DFT results

Formula	Symmetry	System	Functional	Remark	Result
bare NiSi(010), in the setting Pnma, whose b is the shortest axis	-	HfCl4 adsorbed on a full inhibitor layer of butanethiol (bound by BuSH → C4H9S* + H*; 4.4 per nm²), 1.13 nm² cell	r2SCAN+rVV10	the slab has a lower form	shortest distance from the molecule's Hf to an inhibitor's H 3.28 Å; Δz of the precursor's Hf from the undisturbed layer's top heavy atom, positive above it 0.7 Å; net molecular charge in the adsorbed state (Bader partitioning) 0.01 e
third transition state in the aqueous cleavage of the Si-O bond of SiF-O at a corner of the cage Si4O6, whose other corners bear H (a cluster model of SiO2) by acid hydrolysis with H3O⁺	-	3 further explicit waters, etchant at 1 mol/L, associative path; at this point: H transfer	B3LYP-D4/C-PCM	-	internuclear distance of the scissile Si–O bond to the leaving group 1.858 Å; unsigned wavenumber of the imaginary mode 370 1/cm
Sc-doped tetragonal (P42/nmc) Hf<sub>0.5</sub>Zr<sub>0.5</sub>O<sub>2</sub> with Sc on 12.5% of cation sites and compensating vacancies on 3.12% of O sites	-	epitaxially strained to the (111) plane of the polar phase at +2% biaxial strain, in its own lowest-energy orientation, single Hf<sub>14</sub>Zr<sub>14</sub>Sc<sub>4</sub>O<sub>62</sub> SQS	HSE06 on r2SCAN+rVV10 geometries	not checked against measurements; the tetragonal cell is distorted, and is tetragonal only on average	theoretical band gap (counting any defect levels) 5.66 eV
step in which adsorbed Ti(NH)F<sub>4</sub> and adsorbed H react to give adsorbed Ti(NH)F<sub>3</sub> and adsorbed HF on N/Ti-terminated TiN(100)	-	-	rev-vdW-DF2	a reactant or product has no intact minimum	breaking Ti-F bond distance at the TS 3.46 Å; F-H separation at the saddle point for the nascent bond 0.98 Å; rigid-slab imaginary frequency at the first-order saddle point, given as a positive number 77 1/cm; total net Bader charge of the adsorbed species in the TS geometry -0.94 e; E<sub>ZPE</sub>(TS) − E<sub>ZPE</sub>(IS) 0.10 eV
amorphous HfO2 with 6.7 OH per nm²	-	reaction C2H5O* + H* → EtOH at a full inhibitor layer of ethanol (bound by EtOH + OH* → C2H5O* + H2O; 5.9 per nm²), 1.19 nm² cell	r2SCAN+rVV10	this method missed its lab check on layers' densities and losses; one patch of a glass that a learned potential made	energy barrier 0.56 eV; reaction energy excluding product desorption 0.19 eV; ΔE<sub>rxn</sub> (separated products) 1.13 eV; byproduct desorption energy, E<sub>des</sub> 0.94 eV
CH<sub>3</sub>NH<sub>2</sub>/C49-TiSi<sub>2</sub>(021) (Si-terminated, a < c < b)	-	-	RPBE//rev-vdW-DF2	the same calculation in rev-vdW-DF2 missed its lab check on binding energies	Gibbs free energy change on adsorption (harmonic) at 200 °C and 10 Pa 0.72 eV; Gibbs free energy change on adsorption (harmonic) at 300 °C and 10 Pa 0.95 eV; Gibbs free energy change on adsorption (harmonic) at 400 °C and 10 Pa 1.19 eV
asymmetric 50.1° grain boundary (2 -3 0)/(-2 8 -7) (Σ39) in fluorite CoSi2	-	-	r2SCAN + Landauer transport	this method missed its lab check on pure metals' clean boundaries; a lower structure may exist	RA product 2.05 fΩ m²; 1 − T̄ for electrons incident from the (2 -3 0) grain (T̄ = mean transmission probability) 62.1 %; 1 − T̄ for electrons incident from the (-2 8 -7) grain (T̄ = mean transmission probability) 62.3 %; area-normalised Landauer conductance, G/A 0.3042 ×10¹⁵ S/m²
amorphous phase of In-Ga-Zn-O with 3:2:1 cation stoichiometry	-	O atom (bonded to 3 In at 2.05 to 2.20 Å), quenched sample no. 1, free of defects	HSE06 on r2SCAN geometries	such values missed their lab check; a learned potential made the glass	C_Q(¹⁷O) 4.17 MHz
dissociation of SnF<sub>4</sub>(NH<sub>3</sub>)⁻ into SnF<sub>3</sub>(NH<sub>3</sub>) and F⁻ in the gas phase	-	-	ωB97M-V//ωB97X-D3(BJ)	not checked against measurements	E<sub>diss</sub> at 0 K 2.90 eV
fcc Al(111) with one adsorbed Ta atom per cell	-	111 Å² surface cell	LAK + Boltzmann transport	the same calculation in r2SCAN missed its lab check	1 - p (0 for a specular surface) 0.826; (ρ − ρ<sub>bulk</sub>)·d per surface of a thick film 7.98 μΩ cm nm; diffuse scattering cross section per defect 38.5 Å²; rise in ρd above the clean-surface value, normalised to one defect per nm² 3.72 μΩ cm nm
wurtzite ZnO	P6<sub>3</sub>mc	Sb substitutional on Zn (Sb<sub>Zn</sub>), charge state +1, free-carrier scattering neglected, defect concentration 1 × 10²⁰ cm⁻³	r2SCAN + T-matrix and Boltzmann transport	this method missed its lab check on dopants that give free carriers; the longest shear waves are probably too slow	mean inverse phonon lifetime at 0.5 THz from the defect mass difference alone 0.0095 ns⁻¹; mean inverse phonon lifetime at 1 THz from the defect mass difference alone 0.16 ns⁻¹
F⁻-induced Si–Si bond scission in the silicon model cluster SiH(SiH<sub>3</sub>)(OH)–SiH<sub>3</sub> in water	-	3 additional explicit water molecules, 1 M etchant, associative mechanism	r2SCAN-D4/SMD//B3LYP-D4	this method missed its lab check; in ωB97M-V/SMD it lies below a neighboring minimum, so is no barrier from that side	Gibbs free energy change at 25 °C from the isolated reactants to the third transition state (transfer of hydrogen) 39.7 kJ mol⁻¹
Ir	Fm-3m	unsupported (111) film with a thickness of 1.78 nm, made, 8-atomic-layer slab, ordered O adsorption on the top side at a coverage of 7.8 × 10¹⁴ atoms/cm², conduction along [10-1] at 300 K	RPBE on rescaled r2SCAN geometries	not checked against measurements	Sharvin conductance per unit width with E<sub>F</sub> shifted by -0.2 eV 32.8 G₀/nm; Sharvin conductance per unit width with E<sub>F</sub> shifted by -0.1 eV 32.0 G₀/nm; Sharvin conductance per unit width with E<sub>F</sub> shifted by +0.1 eV 31.4 G₀/nm; Sharvin conductance per unit width with E<sub>F</sub> shifted by +0.2 eV 31.0 G₀/nm
the reaction CH3NC(CH3)NCH* → CH3NC(CH3)NC* + H* on Al/Ni-terminated NiAl(110)	-	-	harmonic transition-state theory on r2SCAN+rVV10//rev-vdW-DF2	the same calculation in rev-vdW-DF2 missed its lab check on barriers	log10 k<sub>fwd</sub> (s⁻¹) at 200 °C 4.7; log10 k<sub>fwd</sub> (s⁻¹) at 300 °C 6.2; log10 k<sub>fwd</sub> (s⁻¹) at 400 °C 7.2; base-10 logarithm of the per-site reverse rate constant in s⁻¹ at 300 °C and unit coverages 7.1
one N atom replacing one O atom in amorphous In-Ga oxide (In:Ga atomic ratio 3:1)	-	oxygen position formerly bound to one gallium (2.01 Å) and three indium atoms (2.07, 2.08, 2.28 Å)	HSE06 (relaxed in HSE06)	a learned potential made the glass; not checked against measurements, and a related check on crystals missed; one site in one model	effective electron correlation energy (U) -0.67 eV
[Sn(NH<sub>3</sub>)<sub>5</sub>]²⁺ dissolved in water	-	roughly square pyramidal, singlet	ωB97M-V/SMD//B3LYP-D4 with 12 explicit outer waters	-	total IAO charge on the outer water molecules 0.19 e